ordered HfS₁.₆Se₀.₄ in C2/m, monoclinic | PET-MAD-S 1.6+D3(BJ) (machine-learned potential) | lowest zone-center optical phonon frequency (negative if imaginary) 44.29 cm-1
Al₉Fe₂Ba in P6/mmm, hexagonal, neutral missing Fe atom, 24-atom simulation cell, with respect to the elemental phases | r2SCAN meta-GGA | formation energy E_f 1.2 eV
Al₂Ga₃InN₆ in C2, monoclinic | HISS+SOC (remark: doubtful) | hole effective mass (harmonic mean over directions) 0.588 mₑ
PdF₄ in Cmce, orthorhombic, two-dimensional crystal, 2-layer-thick film | HSE06+D3(BJ) (remark: doubtful) | calculated lowest direct bandgap 0.857 eV
Zn₃Pd₂Ti in P4mm, tetragonal, (110) surface, 4.5 Å thick film | r2SCAN meta-GGA | γ_surf 1.2 J/m2
Sn₂Ta in P6₄22, hexagonal | DFT (PBEsol) | density of states within about 0.2 eV of the Fermi energy 0.501 states/eV per atom
BiSc₂S in R-3m, rhombohedral, Se-for-S substitution, substitution level 1/7 | HISS | density of states within about 0.4 eV of the Fermi energy 0.354 states/eV per atom
EuI2 in Pbca, (010) surface, 14.8 Å film | DFT (PBEsol) | γ_surf 0.2 J/m2
Cr₂VScO₆ in R3, rhombohedral, Mg-for-Cr substitution (site 1 of 2), substitution level 1/8 | r2SCAN meta-GGA (remark: doubtful) | substitution energy E_sub -1.0 eV
wurtzite CdO, (11-20) surface, 14.5 Å thick film | DFT-LDA | IP 6.2 eV
Co₃Nb in R-3m, rhombohedral, (0001) surface, 14.4 Å thick film | DFT (PBEsol) | net magnetic moment μ 0.3 Bohr magnetons per atom
In₃Ag in P-6m2, hexagonal, (11-20) surface, 9.7 Å thick film | r2SCAN meta-GGA (remark: doubtful: the cells may differ in a second way, such as a distortion that only some of them made, so their differences needn't come from the stated change) | E_vac − E_F 4.0 eV
TiPt5 in Cmmm, (100) surface, 7.7 Å film | HISS | E_vac − E_F 5.2 eV
Ru₂Ba₃LiO₉ in P-3m1, trigonal | mBEEF | density of states within about 0.4 eV of the Fermi energy 0.639 states/eV per atom
Al₅W in P6₃22, hexagonal, Ir-for-W substitution, substitution level 1/8 | DFT (PBEsol) | density of states within about 0.4 eV of the Fermi energy 0.229 states/eV per atom
MgNaCsO₂ in C2/c, monoclinic | DFT-LDA (remark: without LO-TO splitting) | highest-frequency Γ mode without LO–TO splitting 575 cm-1
BiVO₃ in Pnma, orthorhombic, (100) surface, 5.6 Å thick film | HSE06 hybrid DFT | net magnetic moment μ 0.2 Bohr magnetons per atom
L12 SnPd₃, Zn-for-Sn substitution, substitution level 1/8 | SOGGA | calculated ε(lowest unoccupied) − ε(highest occupied) 0.000 eV
In₂Ag₃Au₄ in C2/m, monoclinic | PET-MAD-S 1.6 (machine-learned potential) | lowest zone-center optical phonon frequency (negative if imaginary) 39.05 cm-1
InAlS3 in C2/m | HISS+SOC | m_e* 0.32 mₑ
AgPtW in P4/nmm, tetragonal | HSE06 hybrid DFT | calculated band gap E_g 0.0 eV
CuO in P4₂/mmc, tetragonal | WC | density of states within about 0.4 eV of the Fermi energy 0.570 states/eV per atom
tetragonal HfSrO₃, W-for-Hf substitution, substitution level 1/6 | r2SCAN meta-GGA (remark: doubtful) | substitution energy E_sub 5.8 eV
GaCdCuS₃ in Cm, monoclinic, P-for-S substitution (next to 2 Cd, 1 Cu and 1 Ga), substitution level 1/18 | vdW-DF3-opt1 (remark: doubtful: it includes the strain energy of another functional's geometry) | substitution energy E_sub 1.6 eV
PdPS in P213, (001) surface, 14.5 Å film | r2SCAN meta-GGA (remark: doubtful: it includes the strain energy of another functional's geometry) | γ_surf 0.4 J/m2
AuLaO₃ in P2₁/m, monoclinic, (100) surface, 11.4 Å thick film | HSEsol | electron affinity χ 2.0 eV
SnAu₂Mg in Fm-3m, cubic, (110) surface, 4.8 Å thick film | r2SCAN meta-GGA | γ_surf 0.6 J/m2
SnTi₄N₂O in P-6m2, hexagonal, neutral missing Ti atom (6-fold site), 32-atom simulation cell, with respect to the elemental phases | DFT (PBEsol) | formation energy E_f 1.8 eV
Ga₂AgRhLa in Cmme, orthorhombic, Cu-for-Ag substitution, substitution level 1/6 | r2SCAN+SOC (remark: doubtful: it includes the strain energy of another functional's geometry) | substitution energy E_sub -0.3 eV
fergusonite LaNbO4 in C2/c, (110) surface, 14.6 Å film | TPSS | IP 5.2 eV
ZrTi2O6 in C2, neutral Zr interstitial, 36-atom cell | r2SCAN meta-GGA | calculated largest energy gap near the Fermi level 3.286 eV | calculated ε(lowest unoccupied) − ε(highest occupied) 0.254 eV
Al₃Ga₃As₂Sb₄ in P3m1, trigonal, B-for-Ga substitution (site 2 of 3), substitution level 1/12 | SOGGA | calculated ε(lowest unoccupied) − ε(highest occupied) 0.000 eV